Q: What does r2SCAN ΔSCF give for an O atom (of a hydroxyl; neighbours Ga at 1.88 Å (which has 4 O), Zn at 2.17 Å (4 O); H at 0.972 Å; 0.97 Å from the defect) at interstitial H (charge +1; as a hydroxyl; nearest metals Ga at 2.4 Å, Zn at 2.7 Å, Zn at 2.9 Å, Zn at 2.9 Å and Ga at 3.1 Å) in low-density non-crystalline InGaZnO4 (mass density 5.24 g/cm³) (remark: a learned potential made the glass; without the cell's charged background, about 0.2 eV higher per unit of positive charge)?
A: The core-level O 1s binding-energy shift (relative to its element's mean in the defect-free film) is 1.75 eV.